Q: What does mBEEF give for the (11-20) face of BaAg2 in No. 191 (7.2 Å thick film)?
A: The workfunction is 3.0 eV.

Q: What does PET-OMat-S (machine-learned potential) give for MoCS in No. 36 (remark: without LO-TO splitting)?
A: The highest optical phonon frequency at Γ is 732 1/cm.